First-principles data

With harmonic transition-state theory on rev-vdW-DF2, we obtain for Ti(CH3CH(CH2)CH3)Cl3* → TiCl3* + CH3CH(CH2)CH3* on the Al-terminated γ-TiAl(110) surface (remark: this method missed its lab check on barriers) a log10 of the forward rate constant in s⁻¹ (200 °C) of 7.6, a log10 of the forward rate constant in s⁻¹ (300 °C) of 8.7, a log10 of the forward rate constant in s⁻¹ (400 °C) of 9.4 and a log10 of the backward rate constant in s⁻¹ (300 °C, per site at unit coverages) of 10.0.
With harmonic transition-state theory on RPBE//rev-vdW-DF2, we obtain for the reaction cyclo[C(CHC)CHCHCHCH]* + O* → cyclo[C(CC)CHCHCHCH]* + OH* on Mo(110) a log10 of the forward rate constant in s⁻¹ (200 °C, per site at unit coverages) of -6.0, a log10 of the forward rate constant in s⁻¹ (300 °C, per site at unit coverages) of -2.6, a log10 of the forward rate constant in s⁻¹ (400 °C, per site at unit coverages) of -0.2 and a log10 of the backward rate constant in s⁻¹ (300 °C, per site at unit coverages) of 5.5.
Calculations on CH3C(O)CHCCHC(a) → CH2C(O)CHCCHC(a) + H(a) on the Ru(0001) facet with harmonic transition-state theory on optB88-vdW//rev-vdW-DF2 (remark: the same calculation in rev-vdW-DF2 missed its lab check on barriers) yield a log10 of the forward rate constant in s⁻¹ (200 °C) of 7.9, a log10 of the forward rate constant in s⁻¹ (300 °C) of 8.6, a log10 of the forward rate constant in s⁻¹ (400 °C) of 9.2 and a log10 of the backward rate constant in s⁻¹ (300 °C, per site at unit coverages) of 6.4.
Calculations on the reaction Si3H8* → SiH3SiH2SiH2* + H* on Si-terminated NiSi2(111) with harmonic transition-state theory on rev-vdW-DF2 (remark: this method missed its lab check on barriers) yield a log10 of the forward rate constant in s⁻¹ (200 °C) of 4.8, a log10 of the forward rate constant in s⁻¹ (300 °C) of 6.1, a log10 of the forward rate constant in s⁻¹ (400 °C) of 7.0, a log10 of the backward rate constant in s⁻¹ (300 °C, per site at unit coverages) of 0.5 and a log10 of the reaction probability per collision from the gas (300 °C) of -6.2.
With harmonic transition-state theory on rev-vdW-DF2, we obtain for the reaction NC(O)O* → CO2* + N* on Cu(111) (remark: this method missed its lab check on barriers) a log10 of the forward rate constant in s⁻¹ (200 °C) of 8.1, a log10 of the forward rate constant in s⁻¹ (300 °C) of 9.0, a log10 of the forward rate constant in s⁻¹ (400 °C) of 9.7 and a log10 of the backward rate constant in s⁻¹ (300 °C, per site at unit coverages) of 9.2.
Calculations on SiF3CH3(a) → SiF2CH3(a) + F(a) on the W(110) facet with harmonic transition-state theory on rev-vdW-DF2 (remark: this method missed its lab check on barriers; DFT didn't follow the whole path) yield a log10 of the forward rate constant in s⁻¹ (200 °C) of 8.5, a log10 of the forward rate constant in s⁻¹ (300 °C) of 9.1, a log10 of the forward rate constant in s⁻¹ (400 °C) of 9.4, a log10 of the backward rate constant in s⁻¹ (300 °C, per site at unit coverages) of 4.3 and a log10 of the reaction probability per collision from the gas (300 °C) of -4.0.
With harmonic transition-state theory on r2SCAN+rVV10//rev-vdW-DF2, we obtain for the reaction ZrCl2* → ZrCl* + Cl* on Si-terminated ZrSi2(021) (axes c < a < b) (remark: the same calculation in rev-vdW-DF2 missed its lab check on barriers; the barrier may be too low, as DFT didn't follow the whole path) a log10 of the forward rate constant in s⁻¹ (200 °C) of 3.4, a log10 of the forward rate constant in s⁻¹ (300 °C) of 5.0, a log10 of the forward rate constant in s⁻¹ (400 °C) of 6.2 and a log10 of the backward rate constant in s⁻¹ (300 °C, per site at unit coverages) of 5.3.
Calculations on the reaction CH3NCH2* → CH3NCH* + H* on Si/Ti-terminated C54-TiSi2(131) (axes a < b < c) with harmonic transition-state theory on RPBE//rev-vdW-DF2 yield a log10 of the forward rate constant in s⁻¹ (200 °C) of 7.5, a log10 of the forward rate constant in s⁻¹ (300 °C) of 8.5, a log10 of the forward rate constant in s⁻¹ (400 °C) of 9.3, a log10 of the backward rate constant in s⁻¹ (300 °C, per site at unit coverages) of 9.2 and a log10 of the reaction probability per collision from the gas (300 °C) of -0.1.
Calculations on the reaction Rh(Me-amd)(CO)2* + O* → Rh(Me-amd)(CO)* + CO2* on Rh(111) (Me-amd: N,N'-dimethylacetamidinate) with harmonic transition-state theory on r2SCAN+rVV10//rev-vdW-DF2 (remark: the same calculation in rev-vdW-DF2 missed its lab check on barriers; the saddle is only one stage's, and another may be higher; DFT didn't follow the whole path; the slab's lower magnetic state isn't used) yield a log10 of the forward rate constant in s⁻¹ (200 °C, per site at unit coverages) of -5.1, a log10 of the forward rate constant in s⁻¹ (300 °C, per site at unit coverages) of -1.8, a log10 of the forward rate constant in s⁻¹ (400 °C, per site at unit coverages) of 0.6 and a log10 of the backward rate constant in s⁻¹ (300 °C, per site at unit coverages) of 2.6.
Calculations on the loss of one H atom from adsorbed C2H5 to the Al/Co-terminated CoAl(110) surface, leaving C2H4* and H* with harmonic transition-state theory on r2SCAN+rVV10//rev-vdW-DF2 (remark: the same calculation in rev-vdW-DF2 missed its lab check on barriers; the slab's lower magnetic state isn't used) yield a log10 of the forward rate constant in s⁻¹ (200 °C) of 11.6, a log10 of the forward rate constant in s⁻¹ (300 °C) of 11.7, a log10 of the forward rate constant in s⁻¹ (400 °C) of 11.8 and a log10 of the backward rate constant in s⁻¹ (300 °C, per site at unit coverages) of 4.2.
With harmonic transition-state theory on RPBE//rev-vdW-DF2, we obtain for the reaction cyclo[CH2CH2CH2CH2CH2CH2CH2CH]* → cyclo[CH2CH2CH2CH2CH2CH2CHCH]* + H* on Ir(211) a log10 of the forward rate constant in s⁻¹ (200 °C) of 12.5, a log10 of the forward rate constant in s⁻¹ (300 °C) of 12.7, a log10 of the forward rate constant in s⁻¹ (400 °C) of 12.8 and a log10 of the backward rate constant in s⁻¹ (300 °C, per site at unit coverages) of 3.0.
With harmonic transition-state theory on rev-vdW-DF2, we obtain for the reaction (CH3)2NNH2* → N(CH3)2* + NH2* on Mo/N-terminated β-Mo2N(001) (remark: this method missed its lab check on barriers) a log10 of the forward rate constant in s⁻¹ (200 °C) of 11.6, a log10 of the forward rate constant in s⁻¹ (300 °C) of 11.9, a log10 of the forward rate constant in s⁻¹ (400 °C) of 12.1, a log10 of the backward rate constant in s⁻¹ (300 °C, per site at unit coverages) of -4.9 and a log10 of the reaction probability per collision from the gas (300 °C) of 0.0.
Calculations on the reaction (MeCp)* + O* → cyclo[C(CH2)CHCHCHCH]* + OH* on Pt(111) with harmonic transition-state theory on RPBE//rev-vdW-DF2 (remark: the barrier may be too low, as DFT didn't follow the whole path) yield a log10 of the forward rate constant in s⁻¹ (200 °C, per site at unit coverages) of 4.6, a log10 of the forward rate constant in s⁻¹ (300 °C, per site at unit coverages) of 6.0, a log10 of the forward rate constant in s⁻¹ (400 °C, per site at unit coverages) of 7.0 and a log10 of the backward rate constant in s⁻¹ (300 °C, per site at unit coverages) of 4.0.
With harmonic transition-state theory on r2SCAN+rVV10//rev-vdW-DF2, we obtain for the elementary step CF* -> C* + F* on the Co(0001) surface (remark: the same calculation in rev-vdW-DF2 missed its lab check on barriers) a log10 of the forward rate constant in s⁻¹ (200 °C) of -0.3, a log10 of the forward rate constant in s⁻¹ (300 °C) of 2.0, a log10 of the forward rate constant in s⁻¹ (400 °C) of 3.7 and a log10 of the backward rate constant in s⁻¹ (300 °C, per site at unit coverages) of -1.8.
Calculations on the reaction CpH* → (Cp)* + H* on Si-terminated MnP-type RhSi(011) (axes b < a < c) with harmonic transition-state theory on r2SCAN+rVV10//rev-vdW-DF2 (remark: the same calculation in rev-vdW-DF2 missed its lab check on barriers) yield a log10 of the forward rate constant in s⁻¹ (200 °C) of 2.9, a log10 of the forward rate constant in s⁻¹ (300 °C) of 4.8, a log10 of the forward rate constant in s⁻¹ (400 °C) of 6.1, a log10 of the backward rate constant in s⁻¹ (300 °C, per site at unit coverages) of 7.0 and a log10 of the reaction probability per collision from the gas (300 °C) of 0.0.
Calculations on the MoF6* + SiH3* → MoF5* + SiH3F* step on the (112) surface of tetragonal MoSi2 with Si termination with harmonic transition-state theory on rev-vdW-DF2 (remark: this method missed its lab check on barriers; the saddle is only one stage's, and another may be higher; DFT didn't follow the whole path) yield a log10 of the forward rate constant in s⁻¹ (200 °C, per site at unit coverages) of -5.0, a log10 of the forward rate constant in s⁻¹ (300 °C, per site at unit coverages) of -2.0, a log10 of the forward rate constant in s⁻¹ (400 °C, per site at unit coverages) of 0.1 and a log10 of the backward rate constant in s⁻¹ (300 °C, per site at unit coverages) of -2.0.